First-principles data

Within r2SCAN+rVV10, InSnPS (space group P3m1) is found to have a density of 4.50 g/cm³, an energy above competing phases of 94 meV/atom and a cohesive energy of 3.53 eV/atom. thallium holmium sulfide (TlHoS2) (space group R-3m) was studied in r2SCAN+rVV10, where its density equals 7.08 g/cm³ and its energy above competing phases equals -41 meV/atom. Within DFT (r2SCAN), CdO8P2Si (space group C2/m) is found to have a density of 4.21 g/cm³, an energy above competing phases of 35 meV/atom and a cohesive energy of 5.30 eV/atom. Within DFT (r2SCAN), Cs2Hg3PbBi4 intermetallic (space group P-4m2) is found to have a density of 8.55 g/cm³, an energy above competing phases of 45 meV/atom, a cohesive energy of 1.69 eV/atom and a states at Fermi level of 0.56 per eV per atom. Within r2SCAN+rVV10, potassium lithium selenide (KLiSe) (space group P4/nmm) is found to have a density of 2.89 g/cm³, an energy above competing phases of -59 meV/atom and a cohesive energy of 3.16 eV/atom. Within DFT (r2SCAN), La2NiGeP (space group P63/mmc) is found to have a density of 6.12 g/cm³, an energy above competing phases of 33 meV/atom, a cohesive energy of 5.11 eV/atom and a states at Fermi level of 0.52 per eV per atom. Ti2ZnAl5 intermetallic (space group I4/mmm) was studied in DFT (r2SCAN), where its density equals 4.03 g/cm³, its energy above competing phases equals 11 meV/atom, its cohesive energy equals 4.02 eV/atom and its states at Fermi level equals 0.35 per eV per atom. Within DFT (r2SCAN), thulium cadmium germanide (Tm2CdGe2) (space group P4/mbm) is found to have a density of 9.28 g/cm³, an energy above competing phases of -21 meV/atom and a states at Fermi level of 0.26 per eV per atom. Within DFT (r2SCAN), barium copper sulfide (BaCu2S2) (space group P-3m1) is found to have a density of 5.44 g/cm³, an energy above competing phases of 86 meV/atom and a cohesive energy of 4.18 eV/atom. Within r2SCAN+rVV10, thallium indium sulfide (TlInS2) (space group Fd-3m) is found to have a density of 6.76 g/cm³, an energy above competing phases of 71 meV/atom and a cohesive energy of 3.43 eV/atom. Within r2SCAN+rVV10, MnSbSe2I (space group C2/m) is found to have a density of 5.68 g/cm³, an energy above competing phases of -2 meV/atom and a cohesive energy of 3.22 eV/atom. Within r2SCAN+rVV10, thallium indium tin telluride (TlInSnTe4) (space group I222) is found to have a density of 6.12 g/cm³, an energy above competing phases of 34 meV/atom and a cohesive energy of 2.96 eV/atom.